Simulation summary

## diamond-cubic Ge [Fd-3m], B on Ge's site next to interstitial H, at the measured lattice, charge 0, atom: Ge with 1 H at 1.74 Å, 3 Ge at 2.44 Å and 1 B at 3.04 Å, 1.7 Å from the defect
r²SCAN results
ground-state partial charge on germanium from Bader analysis: 0.20 e
change in Ge Bader charge relative to the perfect crystal: 0.20 e